Calculated properties

SrAgTeF (100) surface (P4/nmm), 4.3 Å film; GW (G0W0@r²SCAN); calculated band gap 2.84 eV
MoAl4 (P1), Cd substituting for Al (site 2 of 7), 1 in 24; optB88-vdW; average DOS within approximately ±0.4 eV of the Fermi level 0.402 states/eV per atom
LiBS2 (I-42d); MACE-MPA-0 (machine-learned potential); G_Hill 39.09 GPa; Hill Young's modulus EH 100.8 GPa; c11 140.9 GPa; c12 44.38 GPa; c13 63.55 GPa; c33 97.52 GPa
BSF (Amm2), neutral Li interstitial defect (Li_i), 24-atom cell, from the pure elements; r²SCAN+D3(BJ); formation energy -0.48 eV
tantalum tungsten sulfide (TaW2S6) (Cm); optB88-vdW; average DOS within approximately ±0.4 eV of the Fermi level 0.291 states/eV per atom
lanthanum nickel silicide (LaNi4Si2) (I4/mcm), (101)-oriented surface, 10.3 Å film; HSE06 hybrid DFT; calculated band gap 0.00 eV
Ta2WCN2 (P3m1), neutral Ta antisite on the W site (TaW), 24-atom cell, from the pure elements; r²SCAN+rVV10; formation energy -0.95 eV
RhCo intermetallic (I41/amd), (100)-oriented surface, 7.2 Å film; HSE06 hybrid DFT; average DOS within approximately ±0.2 eV of the Fermi level 0.381 states/eV per atom; spin polarisation in the vicinity of the Fermi level -34.99 %; largest local magnetic moment (spin contribution) 2.263 μ_B
CoPSe (001) surface (Pbca), 11.1 Å film; r2SCAN meta-GGA; electron affinity 4.56 eV
Rb4Au2SbBi (Amm2), Mn at the Au position (MnAu), 1 in 8; HSE06 hybrid DFT (remark: doubtful: it includes the strain energy of another functional's geometry); substitutional energy 1.20 eV
SrRh6SbAs3 (P-6m2), neutral Rh vacancy (4-fold site), 33-atom cell; DFT (PBEsol); average DOS within approximately ±0.4 eV of the Fermi level 0.501 states/eV per atom
MgHgZn4S6 (P3m1), neutral Mg-on-Zn antisite (site 4 of 4), 36-atom cell, from the pure elements; r2SCAN meta-GGA; formation energy -1.37 eV